Simulation summary

crystal & symmetry & case & theory & remark & result \\
\hline
single Se atom on a freestanding h-BN monolayer with one B vacancy & - & - & HSE06-D3(BJ) on r2SCAN+rVV10 geometries & r2SCAN+rVV10 missed the one such barrier measured; partly strain, at r2SCAN+rVV10's lattice constant & energy relative to the free atom (at the transition state for passing through) -2.53 eV; energy relative to an adatom on the pristine sheet (at the transition state for passing through) -2.05 eV \\
adsorbed SiCl on the (110) surface of molybdenum & - & 1.12 nm² surface supercell & rev-vdW-DF2 & - & work function (3.6 per nm²) 5.65 eV; mean Bader charge per adsorbate (3.6 per nm²) -0.32 e; work function (5.3 per nm²) 5.47 eV; mean Bader charge per adsorbate (5.3 per nm²) -0.23 e; work function (7.1 per nm²) 5.35 eV; mean Bader charge per adsorbate (7.1 per nm²) -0.20 e \\
bare Cu(111) & - & reaction C5H9O2* + H2O → tBuCOOH + OH* at a full inhibitor layer of pivalic acid (bound by tBuCOOH → C5H9O2* + ½ H2; 3.4 per nm²), 1.48 nm² cell, gas at 10 Pa & transition-state theory on rev-vdW-DF2//r2SCAN+rVV10 & r2SCAN+rVV10 missed its lab check on layers' densities and losses & Arrhenius activation energy of desorption of the gaseous product (250 °C) 0.72 eV; log10 of the rate constant of desorption of the gaseous product in s⁻¹ (250 °C) 10.9 \\
single Ir adatom at an A step (with a square microfacet) of Rh(111) & - & - & transition-state theory on RPBE with PBEsol's prefactor & the same calculation in r2SCAN+rVV10 missed its lab check on barriers; the adatom is metastable, as it's lower once it enters or rearranges the surface & rate per path of descending the step by a hop (25 °C) 75 s⁻¹; rate per path of descending the step by a hop (100 °C) 9300 s⁻¹; rate per path of descending the step by a hop (250 °C) 2.2e+06 s⁻¹; rate per path of descending the step by a hop (400 °C) 4.7e+07 s⁻¹ \\
gas-phase reaction NbO(NMe2)3 → NbO(NMe2)2 + NMe2 & - & - & a collision-limit estimate on PBE0-D3(BJ) & not checked against measurements & log10 of an upper bound on the high-pressure rate constant in s⁻¹ (200 °C) -17.2; log10 of an upper bound on the high-pressure rate constant in s⁻¹ (300 °C) -10.8; log10 of an upper bound on the high-pressure rate constant in s⁻¹ (400 °C) -6.2 \\
a-Si₃N₄ with 4.3 NH₂/nm² and 4.3 NH/nm² & - & trichloro(cyclopentadienyl)hafnium adsorbed on a full inhibitor layer of acetylacetone (enol) (bound by Hacac + NH2* → C5H7O2* + NH3; 3.4 per nm²), 1.16 nm² supercell, gas pressure 10 Pa & transition-state theory on rev-vdW-DF2//r2SCAN+rVV10 & not checked against measurements; one patch of a glass that a learned potential made; the slab has a lower form; with estimated vibrations & log10 of the equilibrium fractional coverage by the intact molecule, ignoring reactions (250 °C) -7.2 \\
2H-molybdenum disulphide & P6₃/mmc & N substitutional on S, 2H polytype, at the measured lattice, charge 0, C3v symmetry, local vibrational mode: the highest of 3 & DFT (r2SCAN) & - & harmonic wavenumber 598 cm-1; harmonic wavenumber (¹⁵N in place of ¹⁴N at the defect's N) 580 cm-1 \\
rutile-type TiO₂ & - & P42/mnm film in (001) orientation, epitaxial strain η = -3%, ideal rutile axes labeled so that a ≤ b & r2SCAN+rVV10 & not checked against measurements; from finite fields, so perhaps 2-3% low & optical permittivity along a 6.55; optical permittivity along b 6.55; optical permittivity along c 7.48 \\